Calculated properties

O8ScSi2Ta (I-4m2, No. 119); r²SCAN (remark: without LO-TO splitting); top optical phonon 1049 cm⁻¹
BaBe2Si2O7 (Pnma); r²SCAN (remark: without LO-TO splitting); top optical phonon 1111 cm⁻¹
europium(II) borohydride (Pbcn, orthorhombic); r²SCAN (remark: without LO-TO splitting); top optical phonon 2460 cm⁻¹
lithium propionate (P2$_{1}$/c, monoclinic); r2SCAN+rVV10 (remark: without LO-TO splitting); top optical phonon 3113 cm⁻¹
TlTbP$_{2}$Se$_{6}$ (P2$_{1}$, monoclinic); r2SCAN+rVV10 (remark: without LO-TO splitting); top optical phonon 504 cm⁻¹
K$_{3}$AuSn$_{4}$ (Pmmn, orthorhombic); r²SCAN (remark: without LO-TO splitting); top optical phonon 182 cm⁻¹
Zn2Ta2O7 (C2/m); r²SCAN (remark: has imaginary modes; without LO-TO splitting); top optical phonon 941 cm⁻¹
boron subphosphide (R$\bar{3}$m, rhombohedral); r²SCAN (remark: without LO-TO splitting); top optical phonon 1061 cm⁻¹